DFT results

- aqueous [TeO(HO2)3(OH)2]⁻, octahedral, singlet, ligand bound by 3 O, protonated at O ×3; ligand, in any protonation state: peroxide: ωB97M-V/SMD//B3LYP-D4 with no outer waters highest occupied molecular orbital (HOMO) energy -9.778 eV, orbital energy of the possibly diffuse LUMO -0.621 eV, continuum-model energy of solvation -305.9 kJ mol⁻¹, μ about the COM 10.37 D
- VO₂Cl₂⁻ (aq), tetrahedral, singlet: ωB97M-V/SMD//B3LYP-D4 with no outer waters highest occupied molecular orbital (HOMO) energy -10.588 eV, orbital energy of the possibly diffuse LUMO -0.401 eV, continuum-model energy of solvation -208.0 kJ mol⁻¹, μ about the COM 2.31 D